DFT results

- Hf3S2Se2Te2 [P3m1], under biaxial strain of -2.25% in the (0001) plane, other dimensions fixed: r²SCAN+D3(BJ) computed bandgap energy 0.00 eV
- BiSnIn [F-43m]: MS-B86bl average DOS within approximately ±0.2 eV of the Fermi level 0.382 states/eV per atom, average band velocity magnitude at EF 6.993 10⁵ m/s
- InAuGe2O6 [R3]: DFT (PBEsol) (remark: doubtful) 300 K lattice-scattering resistivity in the basal plane 56.87 micro-ohm cm, c-axis resistivity due to electron-phonon scattering at room temperature 60.32 micro-ohm cm, electron-phonon coupling parameter 0.550, 300 K electron mean free path 38.86 nm
- Ga5P3Se3 [Pmm2]: PET-OMAD-S (machine-learned potential) bulk modulus B 53 GPa
- Cd2ZnLa3 [P4/mmm], with the lattice vectors of La3ZnIn2: PBEsol+SOC average DOS within approximately ±0.2 eV of the Fermi level 1.070 states/eV per atom
- Ti2Ta2Ru [I4/mmm]: r2SCAN meta-GGA average DOS within approximately ±0.2 eV of the Fermi level 1.128 states/eV per atom
- FeTi4 [I4/m]: HSEsol minimum optical phonon frequency ω_min at the Γ point (imaginary modes negative) 12.51 1/cm
- PdPt3 [Cmmm], with the lattice vectors of Pt3Cu: r2SCAN meta-GGA electron-phonon coupling parameter 0.456, 300 K electron mean free path 6.506 nm
- PdHf [Pmma]: HSE06 hybrid DFT mean atomic volume 18.4 Å³/atom
- RuBa2LiO6 [Fm-3m]: MACE-MPA-0 (machine-learned potential) modulus of rigidity (Hill average) 39.31 GPa, isotropic Young's modulus in the Voigt–Reuss–Hill (VRH) scheme 102.3 GPa, elastic stiffness coefficient c11 118.0 GPa, elastic stiffness coefficient c12 70.11 GPa, elastic stiffness coefficient c44 54.80 GPa, ν (Hill average) 0.302
- CdMgPtSb [F-43m]: PET-OMAD-S (machine-learned potential) enthalpy of formation -0.17 eV per atom
- Ti3S2Se4 [P-3m1]: rVV10 (remark: without LO-TO splitting) highest optical phonon frequency at Γ 344 1/cm